Computed values

Calculations on fcc Cu Σ5 (310)[001] symmetric tilt GB with H on an interstitial site (GB coverage of one H atom per 0.20 nm², uniaxial strain along the GB normal at 0 K with no lateral strain, 40-site bicrystal supercell, shortest dimension 3.6 Å, 12 Å between GBs, zero strain at the solute-free bicrystal length, positive in tension) with RPBE yield a normal stress (at 0% strain) of -1.1 GPa, a normal stress (at 3% strain) of 3.2 GPa, a normal stress (at 6% strain) of 6.0 GPa, a normal stress (at 9% strain) of 8.8 GPa, a normal stress (at 12% strain) of 10.9 GPa and a normal stress (at 13.5% strain) of 11.2 GPa.